formula; functional; remark; out-of-plane electronic dielectric constant of the film
monoclinic Al₂O₃(100)/hexagonal WC(101̄0) interface; r2SCAN+rVV10; this method missed its lab check; 3.02
trigonal SiO₂(101̄0)/fcc Pt(111) interface; r2SCAN+rVV10; this method missed its lab check; 2.43
P-1 HfZrO4(001) on I4/mmm WSi2(001); r2SCAN+rVV10; this method missed its lab check; 4.52
cubic ZrO₂(111)/single-layer MoS₂ interface; r2SCAN+rVV10; this method missed its lab check; 5.34